Crystal & Symmetry & Theory & Remark & Formation energy from the elements [eV atom⁻¹] \\
\hline
InGe3 & I4/mmm & r2SCAN & - & 0.44 \\
Cu5Pt6W & Cmmm & OFR2 & doubtful: it includes the strain energy of another functional's geometry & -0.19 \\
ordered Mg0.5Zn0.5Zr2 & P4/mmm & SevenNet-l3i5 (machine-learned potential) & - & -0.07 \\
Sc4La2Ge3O2 & I4/mmm & MACE-MPA-0 (machine-learned potential) & - & -1.71 \\